Calculated properties

MgScCu2 (Immm)
functional: HSE06
volume: 16.5 Å³ per atom

ordered Mg₀.₂₅Cd₀.₅Hg₀.₂₅Se (Pmm2)
functional: PET-OMAD-S+D3(BJ) (machine-learned potential)
formation energy: -0.56 eV per atom

CoPdNi₂ (R3m)
functional: HISS
remark: doubtful: the cell isn't fully relaxed
net magnetic moment: 1.02 μB per atom

ordered Sc₀.₂₅In₀.₅Al₀.₂₅N (Cmmm), pressure: 6 GPa
functional: OFR2
volume: 11.0 Å³ per atom

SrH2PbO2Br2 (Cm)
functional: HSE03
bulk modulus: 26 GPa

brownmillerite-type Sr₂In₂O₅, (100)-plane biaxial strain: -2.4%
functional: DD-PBE0
calculated band gap: 2.99 eV

silver tricyanomethanide (AgC₄N₃) (Ima2)
functional: rVV10
formation energy: 0.39 eV per atom

CrNb (Pm-3m), at the lattice parameters of TiNb
functional: PBEsol
density of states within about 0.2 eV of the Fermi level: 1.182 states/eV per atom
mean Fermi velocity: 4.270 10⁵ m/s
largest spin moment on one atom: 0.000 μB

La₂Co₄Bi₃As (Amm2)
functional: r2SCAN
density: 9.206 g/cm³
mean distance to the nearest neighbour: 2.619 Å
lattice constant a: 6.213 Å
lattice constant b: 6.325 Å
lattice constant c: 11.16 Å
mean distance from the Bi site to its 4 nearest neighbours: 2.700 Å

ordered Cd₀.₅Hg₀.₂₅Zn₀.₂₅S (Cm)
functional: PBEsol
mean electron effective mass: 0.09 electron masses

ordered In₀.₅Al₀.₅Sn (P4/mmm)
functional: r2SCAN-L
density of states within about 0.2 eV of the Fermi level: 0.457 states/eV per atom

Ag2GaBO4 (I-4), -0.75% biaxial strain in the (001) plane
functional: PBEsol
calculated band gap: 0.39 eV

SnB₂TiS₆ (R-3)
functional: PBEsol
lowest optical phonon at the zone centre (negative if imaginary): 42.12 cm⁻¹

zirconium trialuminide (Al₃Zr) (P4/mmm)
functional: HSE06
density of states within about 0.2 eV of the Fermi level: 0.559 states/eV per atom
mean Fermi velocity: 5.816 10⁵ m/s

Mo₃RuN₄ (P-3m1)
functional: PET-MAD-S 1.6 (machine-learned potential)
remark: without LO-TO splitting
highest zone-center phonon frequency: 488 cm⁻¹

CsScS₂ (P-3m1)
functional: LDA
remark: without LO-TO splitting
highest zone-center phonon frequency: 331 cm⁻¹

V₂MoCr (Immm)
functional: HSE03
volume: 13.0 Å³ per atom

YWN₃ (Pm)
functional: r2SCAN
shortest distance from Y to its first shell of neighbours: 2.271 Å
longest distance from Y to its first shell of neighbours: 2.377 Å

ordered In₀.₅Al₀.₅N (Pmn2₁), [010] axis strained uniaxially by -1.6%
functional: r2SCAN
longest distance from N to its first shell of neighbours: 2.166 Å
mean transverse strain: 0.513 %

CGe₂Si₅ (I-42m)
functional: PBEsol
formation energy: 0.11 eV per atom

Ta₃AsP₂ (Fdd2)
functional: PBEsol
bulk modulus: 210 GPa

MgHfN₂ (R-3m)
functional: r2SCAN
calculated band gap: 1.64 eV

La₂NiGa (R3m)
functional: LDA
calculated band gap: 0.00 eV

Ni3Cu (P4/mmm)
functional: mBEEF
density of states within about 0.2 eV of the Fermi level: 0.867 states/eV per atom
mean Fermi velocity: 3.320 10⁵ m/s
spin polarisation near the Fermi level: -64.35 %
largest spin moment on one atom: 0.779 μB